DFT results

[v2-sregTM] cubic Ra2ScPtO6 (Fm-3m, no. 225): density of states within about 0.4 eV of the Fermi energy = 0.560 states/eV per atom
[hybrid DFT (HSE06)] rhombohedral La2ZnVO6 (11-20) surface (R-3, no. 148), 11.1 Å thin film: ionization energy = 5.7 eV